According to phonons alone in r²SCAN, at 300 K, KCu$_{4}$Se$_{3}$ [P4/mmm, no. 123] has a r2SCAN electron mean free path at 300 K of 4.4 nm.
According to phonons alone in r²SCAN, at 300 K, SrPd2Ge2 [I4/mmm] has a r2SCAN electron mean free path at 300 K of 4.2 nm.
At the phonons alone in r²SCAN, at 300 K level, LuHf5Si4 [Amm2] shows a r2SCAN electron mean free path at 300 K of 3.6 nm.
According to phonons alone in r²SCAN, at 300 K, Ti$_{2}$Pd$_{3}$Pt$_{3}$ [P6$_{3}$/mmc, no. 194] has a r2SCAN electron mean free path at 300 K of 18.4 nm.